Calculated properties

formula & system & functional & remark & binding energy relative to interstitial H 6.0 Å into amorphous InGaZnO4, bound positive, Fermi level at the amorphous InGaZnO4 valence band edge [eV] & binding energy (positive if bound) relative to interstitial H 6.0 Å into the amorphous InGaZnO4, Fermi level at mid-gap of amorphous InGaZnO4 [eV] & H binding energy relative to interstitial H 6.0 Å into a-InGaZnO4, positive if bound, E_F at the CBM of a-InGaZnO4 [eV] \\
\hline
C on O's site with added H near the interface of amorphous SiO2 on amorphous InGaZnO4 & 6.4 Å into the amorphous InGaZnO4 from interface 2 & r²SCAN & one site in one model; includes a wider rearrangement of the stack; an unsure charge correction; its depth differs with its charge; not checked against measurements & -0.22 & -0.22 & 0.30 \\